## Be7SiN6 (space group Pmm2), (101) surface
r2SCAN results
surface energy: 1.80 J/m2

## Ga$_{2}$CdSiAs$_{4}$(1 1 0) surface (space group I$\bar{4}$2m)
r2SCAN+rVV10 results
surface energy: 0.81 J/m2

## Zn$_{14}$Cu$_{3}$Ca$_{2}$(01$\bar{1}$2) surface (space group R$\bar{3}$m)
r2SCAN results
surface energy: 1.21 J/m2

## Ga$_{2}$ZnO$_{4}$(0 0 1) surface (space group P4$_{1}$22)
r2SCAN results
surface energy: 1.47 J/m2